Calculated properties

Formula, Symmetry, System, Method, Remark, Result
RuSi, Pm-3m, "dissolved Nb, rich limits set by the pure elements or spontaneous vacancies, ignoring other compounds", PBEsol on r²SCAN geometries, not checked against measurements; this route is in doubt, "equilibrium activation energy of diffusion as an interstitial, from its most stable site (Ru-rich) 9.02 eV; equilibrium activation energy of diffusion as an interstitial, from its most stable site (Si-rich) 9.47 eV"
MgO, Fm-3m, "F on O's site next to Sc on Mg's site, charge +1, spin 1/2, about C2v symmetry, nucleus: O with 5 Mg at 2.04 to 2.13 Å and 1 Sc at 2.20 Å, 2.2 Å from the atom with the most spin, mean of 2 alike", DFT-HSE06, -, principal ¹⁷O hyperfine value (smallest in size) 4.82 MHz; principal ¹⁷O hyperfine value (middle in size) 5.39 MHz; principal ¹⁷O hyperfine value (largest in size) -9.23 MHz; core-polarization part of the isotropic ¹⁷O hyperfine coupling 2.44 MHz
Al-terminated RuAl(100) slab with one Ir atom substituted for Al in its uppermost atomic plane, -, -, r²SCAN+rVV10 on rescaled rev-vdW-DF2 geometries, the same calculation in rev-vdW-DF2 missed its lab check on pure metals, "substitution energy (Ir taken from solid Ir, Al returned to solid Al) 2.61 eV; segregation energy (from the like site 5.8 Å deep, negative if this site is favored) 0.28 eV"
an extra F atom in amorphous W4N, -, "in one cell, at the highest saddle of the easiest endless path, with nearby atoms W 2.03, W 2.05, W 2.38 Å away, without zero-point energy", RPBE on rescaled r²SCAN geometries, "not checked against measurements; the glass itself settled at a site, which makes this unsure; a most stable site has a host atom moved to another place, and a lower one may have been missed; for H in metallic glasses such barriers are mostly above the measured ones; a learned potential made the glass", activation energy of diffusion 2.14 eV
H3O⁺-assisted cleavage of the Si–N bond of Si(NH2)(OH)2-NH2 (a Si3N4 model cluster) by H3PO4 in water, -, "3 additional explicit water molecules, 1 M preassociated etchant, associative pathway", PBE0-D3(BJ)/SMD//B3LYP-D4, this method missed its lab check; the change with temperature is unreliable; ωB97M-V's Si-N barriers are far below those from measured etch rates, "log10 of the Eyring rate per bond in s⁻¹ (80 °C, 1 mol/L of preassociated etchant) 8.0; log10 of the Eyring rate per bond in s⁻¹ (160 °C, 1 mol/L of preassociated etchant) 9.2"
quartz (O2Si), P3221, "Ag substitutional on Si (Ag_Si), +1 charge state, S = 1, near-C1 symmetry", r²SCAN on HSE06 geometries, "a lower, rearranged state exists; may be spin-contaminated", net spin on all the Ag atoms 0.06 electrons; net spin on all the O atoms 1.96 electrons; net spin on all the Si atoms -0.02 electrons
monoclinic HfO2, P21/c, "Al on Hf's site next to In on Hf's site, charge -1, spin 1/2, about C1 symmetry, nucleus: Hf with 7 O at 2.03 to 2.28 Å, 3.68 Å from the atom with the most spin", DFT-HSE06, this charge is never the stable one, net spin on the atom (in its Voronoi cell) 0.001 electrons
substitutional N_Si near the interface of SiO2 with an Si(001) substrate, -, "depth 1.4 Å in Si (interface 2), site coordinated by 4 Si", DFT-HSE06, one site in one model, "net spin moment (charge state -1) 0.00 μB; length of the N atom's shortest bond, to Si (charge state -1) 1.785 Å; intrinsic atomic orbital (IAO) charge of the N atom (charge state -1) -1.04 e"
WO3 glass, -, "reaction W-O + HF → W-F + H-O of one molecule with one W-O bond, at a representative 1.69 Å bond between W and O, attacked W bonded to 6 O, the O that leaves bonded to 1 W", r²SCAN+rVV10, "a learned potential made the glass; its cells are open ones, with large voids", zero-point correction to the energy of the molecule beside the bond before it reacts (relative to the free gas and the empty glass) 0.06 eV
CMo, P-6m2, "vacancy-assisted Li migration, substitutional on the Mo site, paired with V_Mo", RPBE on r²SCAN geometries, not checked against measurements, solute-vacancy binding energy (positive if they attract) 0.48 eV
bilayer of BiTeCl (Te-Bi-Cl from the bottom) on BiTeCl (Cl-Bi-Te from the bottom) in AcB CbA stacking, -, "stacking written from the bottom layer up, anion sites capitalized", optB86b-vdW, not checked against measurements, valence band maximum relative to the vacuum above -6.587 eV; conduction band minimum relative to the vacuum above -5.191 eV
amorphous In-Ga-Zn oxide (In:Ga:Zn = 1:3:6), -, "O atom (bonded to 2 Ga and 2 Zn; 3.15 Å from the defect) at an O vacancy with one H 2.9 Å away (charge -1; as H on metal; the missing O was bonded to 1 Ga and 2 Zn; the metals nearest to the vacant site are Ga at 1.5 Å, Zn at 1.7 Å, Zn at 1.8 Å, Zn at 2.7 Å and Ga at 3.3 Å)", DFT-r2SCAN, "such values missed their lab check; a learned potential made the glass; metals trap two of the electrons, and in HSE06 such forms are almost never as stable as charge +1", quadrupole coupling C_Q of ¹⁷O 2.90 MHz; field-gradient asymmetry η 0.53